{"formula": "m-zirconia", "case": "Ni incorporated on the Zr sublattice (Ni_Zr), charge -2, spin 1, about C1 symmetry, nucleus: Ni with 5 O at 1.98 to 2.27 Å, part of the defect and with the most spin", "xc": "r2SCAN on HSE06 geometries", "remark": "transition-metal guests' couplings missed their lab check; much of the isotropic part may be the PAW potential's error; the orbital term is left out, and may be large", "isotropic ⁶¹Ni hyperfine interaction [MHz]": 62.8}